{"compound": "a-Fe₆₆Co₂₀Y₁₄", "method": "r2SCAN", "remark": "a learned potential made the glass", "harmonic vibrational heat capacity per unit mass at 500 K [J g⁻¹ K⁻¹]": 0.398, "harmonic vibrational heat capacity per unit mass at 600 K [J g⁻¹ K⁻¹]": 0.401}
{"compound": "amorphous Al76Zr19Ti5 oxide", "method": "r²SCAN+rVV10", "remark": "a learned potential made the glass", "harmonic vibrational heat capacity per unit mass at 100 K [J g⁻¹ K⁻¹]": 0.199, "harmonic vibrational heat capacity per unit mass at 150 K [J g⁻¹ K⁻¹]": 0.348, "harmonic vibrational heat capacity per unit mass at 200 K [J g⁻¹ K⁻¹]": 0.477, "harmonic vibrational heat capacity per unit mass at 250 K [J g⁻¹ K⁻¹]": 0.581, "harmonic vibrational heat capacity per unit mass at 300 K [J g⁻¹ K⁻¹]": 0.661, "harmonic vibrational heat capacity per unit mass at 400 K [J g⁻¹ K⁻¹]": 0.771}
{"compound": "a-Al₂O₃-SiO₂-CaO (34.2 mol% Al₂O₃ and 26.8 mol% CaO, balance SiO₂)", "method": "r²SCAN+rVV10", "remark": "a learned potential made the glass", "harmonic vibrational heat capacity per unit mass at 500 K [J g⁻¹ K⁻¹]": 0.959, "harmonic vibrational heat capacity per unit mass at 600 K [J g⁻¹ K⁻¹]": 1.01}
{"compound": "a-S₇₉As₁₅Ge₆", "method": "r²SCAN+rVV10", "remark": "a learned potential made the glass", "harmonic vibrational heat capacity per unit mass at 500 K [J g⁻¹ K⁻¹]": 0.582, "harmonic vibrational heat capacity per unit mass at 600 K [J g⁻¹ K⁻¹]": 0.590}
{"compound": "amorphous Ge14Sb14As8Te64", "method": "r²SCAN+rVV10", "remark": "a learned potential made the glass", "harmonic vibrational heat capacity per unit mass at 100 K [J g⁻¹ K⁻¹]": 0.177, "harmonic vibrational heat capacity per unit mass at 150 K [J g⁻¹ K⁻¹]": 0.197, "harmonic vibrational heat capacity per unit mass at 200 K [J g⁻¹ K⁻¹]": 0.205, "harmonic vibrational heat capacity per unit mass at 250 K [J g⁻¹ K⁻¹]": 0.209, "harmonic vibrational heat capacity per unit mass at 300 K [J g⁻¹ K⁻¹]": 0.212, "harmonic vibrational heat capacity per unit mass at 400 K [J g⁻¹ K⁻¹]": 0.214}
{"compound": "a-In₀.₅₇Ga₀.₄₃O₁.₅", "method": "r²SCAN+rVV10", "remark": "a learned potential made the glass", "harmonic vibrational heat capacity per unit mass at 500 K [J g⁻¹ K⁻¹]": 0.470, "harmonic vibrational heat capacity per unit mass at 600 K [J g⁻¹ K⁻¹]": 0.484}
{"compound": "amorphous Hf54Y38Al8 oxynitride with 19% N", "method": "r²SCAN+rVV10", "remark": "a learned potential made the glass", "harmonic vibrational heat capacity per unit mass at 100 K [J g⁻¹ K⁻¹]": 0.136, "harmonic vibrational heat capacity per unit mass at 150 K [J g⁻¹ K⁻¹]": 0.202, "harmonic vibrational heat capacity per unit mass at 200 K [J g⁻¹ K⁻¹]": 0.253, "harmonic vibrational heat capacity per unit mass at 250 K [J g⁻¹ K⁻¹]": 0.290, "harmonic vibrational heat capacity per unit mass at 300 K [J g⁻¹ K⁻¹]": 0.318, "harmonic vibrational heat capacity per unit mass at 400 K [J g⁻¹ K⁻¹]": 0.352}
{"compound": "a-Fe₆₀Co₂₀B₁₄Zr₆", "method": "r2SCAN", "remark": "a learned potential made the glass", "harmonic vibrational heat capacity per unit mass at 500 K [J g⁻¹ K⁻¹]": 0.455, "harmonic vibrational heat capacity per unit mass at 600 K [J g⁻¹ K⁻¹]": 0.462}